According to GGA-PBEsol, BeMgSe2 (P-4m2) has a static k value of 8.2.

According to HSE, CaF₆Ge (R3̄) has a computed direct band gap of 9.027 eV.